Crystal, Theory, Result
orthorhombic cesium peroxide (011) on trigonal neodymium oxysulfide (011̄1), r2SCAN+rVV10, work per unit area to separate the interface into two free surfaces 0.239 J/m2; minimum distance across the interface d_min 3.34 Å; interface dipole barrier -0.572 eV
MoSeTe/platinum diselenide bilayer, r2SCAN+rVV10, binding energy E_b 16.2 meV/Å²; interlayer spacing 3.68 Å; interfacial dipole step ΔV -0.208 eV